formula	symmetry	case	functional	remark	result
HgGeO3	R32	biaxially strained by -2% in the (0001) plane	GGA-PBEsol	-	strain perpendicular to the (0001) plane 1.801 %
ordered In0.5Al0.5P0.75Sb0.25	Pm	-	MACE-MPA-0 (machine-learned potential)	without LO-TO splitting	highest Γ-point phonon frequency 363 cm^-1
ordered Ta1.5Nb0.5O5	Amm2	uniaxially strained by +1.5% along [100], zero transverse strain	GGA-PBEsol	doubtful	orientationally averaged effective hole mass (harmonic average) 7.603 m_e
MnNiF4	Cmmm	-	GGA-PBEsol	doubtful	conduction-band effective mass 2.45 m_e
KLaTi2O6	P4/mmm	-	PET-MAD-S 1.6 (machine-learned potential)	-	average volume per atom 12 Å³/atom
Ni4TiAl3	Im-3m	-	PET-OMat-S (machine-learned potential)	-	formation energy per atom -0.6 eV/atom
KNaLi2Se2	P4mm	-1% biaxial strain in the (001) plane	GGA-PBE	without LO-TO splitting	highest Γ-point phonon frequency 376 cm^-1
Hf2NbMoN4	P3m1	-1.6% biaxial strain in the (0001) plane	GGA-PBE	-	DOS within ~0.2 eV of EF 0.432 states/eV per atom; strain-induced change in total energy 8.794 meV per atom; average in-plane stress (tensile positive) -8.411 GPa